When monoclinic silver magnesium gallium telluride (AgMgGaTe3) (space group Cm) is calculated with a fit to the RPA's screening (on r²SCAN's bands), the screening wave vector is 1.13 Å⁻¹.
We ran a fit to the RPA's screening (on r²SCAN's bands) on cubic ordered Hg0.25Zn0.75Se (space group P-43m) and found that its screening wave vector is 1.20 Å⁻¹.
We ran a fit to the RPA's screening (on r²SCAN's bands) on orthorhombic ordered Mg0.5Zn0.5Se (space group Pmn2_1) and found that its screening wave vector is 1.17 Å⁻¹.
When orthorhombic magnesium orthovanadate (Mg3V2O8) (space group Cmce) is calculated with a fit to the RPA's screening (on r²SCAN's bands), the screening wave vector is 1.41 Å⁻¹.
We ran a fit to the RPA's screening (on r²SCAN's bands) on orthorhombic strontium zirconate (space group Pnma) and found that its screening wave vector is 1.41 Å⁻¹.
When K2GeTe3O12 (space group R-3m) is calculated with a fit to the RPA's screening (on r²SCAN's bands), the screening wave vector is 1.37 Å⁻¹.
We ran a fit to the RPA's screening (on r²SCAN's bands) on orthorhombic titanium tin oxide (TiSnO4) (space group Cmmm) and found that its screening wave vector is 1.43 Å⁻¹.
When orthorhombic lithium thallium tin telluride (Li2Tl2SnTe4) (space group Fmm2) is calculated with a fit to the RPA's screening (on r²SCAN's bands), the screening wave vector is 1.13 Å⁻¹.
We ran a fit to the RPA's screening (on r²SCAN's bands) on triclinic AsTeS2 (space group P1) and found that its screening wave vector is 1.14 Å⁻¹.
When TlAgTe (space group Pnma) is calculated with a fit to the RPA's screening (on r²SCAN's bands), the screening wave vector is 1.21 Å⁻¹.
We ran a fit to the RPA's screening (on r²SCAN's bands) on M'-yttrium tantalate (space group P2/c) and found that its screening wave vector is 1.46 Å⁻¹.
When orthorhombic sodium silver chloride (Na4AgCl5) (space group Immm) is calculated with a fit to the RPA's screening (on r²SCAN's bands), the screening wave vector is 1.28 Å⁻¹.
When orthorhombic strontium indium sulfide (SrIn2S4) (space group Imma) is calculated with a fit to the RPA's screening (on r²SCAN's bands), the screening wave vector is 1.21 Å⁻¹.
We ran a fit to the RPA's screening (on r²SCAN's bands) on Mg2HgSe3 (space group Cmc21) and found that its screening wave vector is 1.14 Å⁻¹.
We ran a fit to the RPA's screening (on r²SCAN's bands) on rock-salt calcium telluride (space group Fm-3m) and found that its screening wave vector is 1.20 Å⁻¹.
We ran a fit to the RPA's screening (on r²SCAN's bands) on Sb2OF8 (space group C2/c) and found that its screening wave vector is 1.42 Å⁻¹.
When triclinic CNS2F5 (space group P-1) is calculated with a fit to the RPA's screening (on r²SCAN's bands), the screening wave vector is 1.35 Å⁻¹.
When Sc2SiO5 (space group C2/c) is calculated with a fit to the RPA's screening (on r²SCAN's bands), the screening wave vector is 1.39 Å⁻¹.
When rhombohedral As2Te2Se (space group R-3m) is calculated with a fit to the RPA's screening (on r²SCAN's bands), the screening wave vector is 1.21 Å⁻¹.
When CaTi2SnO6 (space group Amm2) is calculated with a fit to the RPA's screening (on r²SCAN's bands), the screening wave vector is 1.39 Å⁻¹.
We ran a fit to the RPA's screening (on r²SCAN's bands) on monoclinic barium yttrium zinc oxide (Ba2Y2Zn8O13) (space group Cm) and found that its screening wave vector is 1.37 Å⁻¹.
When hexagonal sodium calcium aluminum phosphide (Na3Ca3AlP4) (space group P6_3mc) is calculated with a fit to the RPA's screening (on r²SCAN's bands), the screening wave vector is 1.15 Å⁻¹.
When PbGeO3 (space group R-3) is calculated with a fit to the RPA's screening (on r²SCAN's bands), the screening wave vector is 1.24 Å⁻¹.
We ran a fit to the RPA's screening (on r²SCAN's bands) on monoclinic Al2Ge2O7 (space group C2/c) and found that its screening wave vector is 1.41 Å⁻¹.
We ran a fit to the RPA's screening (on r²SCAN's bands) on monoclinic Na4Sc3InSi8O24 (space group P2) and found that its screening wave vector is 1.41 Å⁻¹.
We ran a fit to the RPA's screening (on r²SCAN's bands) on YSc2N3 (space group P-3m1) and found that its screening wave vector is 1.44 Å⁻¹.
When cubic calcium metasilicate perovskite (space group Pm-3m) is calculated with a fit to the RPA's screening (on r²SCAN's bands), the screening wave vector is 1.57 Å⁻¹.
We ran a fit to the RPA's screening (on r²SCAN's bands) on Mg2Pb2As3P (space group C2) and found that its screening wave vector is 1.11 Å⁻¹.
When orthorhombic silver tricyanomethanide (AgC4N3) (space group Ima2) is calculated with a fit to the RPA's screening (on r²SCAN's bands), the screening wave vector is 1.28 Å⁻¹.
When tetragonal Ca2Ge7O16 (space group P-4b2) is calculated with a fit to the RPA's screening (on r²SCAN's bands), the screening wave vector is 1.39 Å⁻¹.
When monoclinic cesium trifluoromethoxide (CsCOF3) (space group P2_1/c) is calculated with a fit to the RPA's screening (on r²SCAN's bands), the screening wave vector is 1.38 Å⁻¹.
When hexagonal rubidium mercury selenide (Rb6HgSe4) (space group P6_3mc) is calculated with a fit to the RPA's screening (on r²SCAN's bands), the screening wave vector is 1.12 Å⁻¹.